Simulation summary

1. AlN, Zr_Al defect, -1 charge state with 2 unpaired e⁻: r²SCAN on-site IFC of Zr (softest axis) 13.4 eV/Å², middle eigenvalue of the on-site force-constant matrix of Zr 25.6 eV/Å², largest eigenvalue of the on-site force-constant matrix of Zr 25.6 eV/Å²